[rev-vdW-DF2] elementary step Ir(CH2CHCH2)(CO)2* + * → Ir(CO)2* + CH2CHCH2* on Ir(111) (remark: this method puts whole depositions too far uphill): reaction energy (each species adsorbed separately) = 0.03 eV
[rev-vdW-DF2//r2SCAN+rVV10] W(110) (clean surface), reaction Hf(OiPr)4 → C12H27HfO4* + H* (by C-H scission; Hf(OiPr)4 = tetraisopropoxohafnium) at a full inhibitor layer of bis(dimethylamino)dimethylsilane (bound by SiMe2(NMe2)2 → SiC4H12N* + C2H6N*; 1.3 per nm²), surface cell area 1.48 nm² (remark: not checked against measurements; the inhibitors move aside, over an unknown barrier): reaction energy (from the separated reactants to the adsorbed products) = -0.23 eV
[rev-vdW-DF2//r2SCAN+rVV10] Ru(0001) (clean surface), reaction HfI4 → HfI3* + I* at a full inhibitor layer of (dimethylamino)trimethylsilane (bound by SiMe3(NMe2) → SiC5H14N* + ½ H2; 1.9 per nm²), surface cell area 1.57 nm² (remark: not checked against measurements; other bonds change too; the inhibitors move aside, over an unknown barrier): reaction energy (from the separated reactants to the adsorbed products) = -3.18 eV
[optB88-vdW//rev-vdW-DF2] AlI3(ads) → AlI2(ads) + I(ads) on IrAl(110) with mixed Al/Ir termination (remark: this method puts whole depositions too far uphill): reaction energy (each species adsorbed separately) = 0.04 eV